{"compound": "UO2Cl", "space_group": "Cmcm, orthorhombic", "method": "r2SCAN+rVV10", "magnetic moment per atom [Bohr magnetons per atom]": 0.00}
{"compound": "KAuBr2", "space_group": "Pnma, orthorhombic", "method": "r2SCAN+rVV10", "density ρ [g cm⁻³]": 5.41, "formation energy with respect to competing phases [meV/atom]": 60, "atomisation energy per atom [eV per atom]": 2.95}
{"compound": "TlMgBr3", "space_group": "Pnma, orthorhombic", "method": "r2SCAN+rVV10", "formation energy per atom [eV per atom]": -1.42}
{"compound": "Tl2YCuTe3", "space_group": "P63/mmc", "method": "r2SCAN+rVV10", "magnetic moment per atom [Bohr magnetons per atom]": 0.00}
{"compound": "Na2AgSb", "space_group": "Cmcm", "method": "r2SCAN", "density ρ [g cm⁻³]": 4.36, "formation energy with respect to competing phases [meV/atom]": -35, "atomisation energy per atom [eV per atom]": 2.34}
{"compound": "CaScSi", "space_group": "I4/mmm, tetragonal", "method": "r2SCAN", "formation energy per atom [eV per atom]": -0.58}
{"compound": "KCuBr2Cl", "space_group": "I4/mcm, tetragonal", "method": "r2SCAN+rVV10", "formation energy per atom [eV per atom]": -1.15}
{"compound": "URuGa", "space_group": "P-62m, hexagonal", "method": "r2SCAN", "density ρ [g cm⁻³]": 12.36, "formation energy with respect to competing phases [meV/atom]": -26, "atomisation energy per atom [eV per atom]": 5.32, "N(EF) [per eV per atom]": 0.94}